DFT results

| Crystal | Space group | Case | Method | Remark | Surface energy per unit area [J m⁻²] |
|---|---|---|---|---|---|
| Sc5Ir4Pd(110) surface | P4/mmm, #123 | film thickness 4.5 Å | DFT (r2SCAN) | - | 1.72 |
| BaIr2As2(100) surface | I4/mmm, #139 | film thickness 4.0 Å | HISS+SOC | doubtful: it includes the strain energy of another functional's geometry | 1.04 |
| Ti6O | Cmmm | (100) surface, 8.8 Å film | BEEF-vdW | doubtful: it includes the strain energy of another functional's geometry | 1.98 |
| Rb2TaCl6(111) surface | Fm-3m, #225 | film thickness 17.2 Å | DFT (r2SCAN) | - | 0.09 |
| CdHg2Se3 | Cc | (010) surface, 19.5 Å film | r2SCAN+SOC | doubtful: it includes the strain energy of another functional's geometry | 0.27 |
| Ti2TaMo6(001) surface | C2/m, #12 | film thickness 8.2 Å | hybrid DFT (HSE06) | doubtful: it includes the strain energy of another functional's geometry | 3.03 |
| Ca3Al2Si2(010) surface | Immm, #71 | film thickness 11.1 Å | BLYP | doubtful: it includes the strain energy of another functional's geometry | 0.85 |
| Hf3Te(110) surface | I-4, #82 | film thickness 7.9 Å | optB86b-vdW | doubtful: it includes the strain energy of another functional's geometry | 1.30 |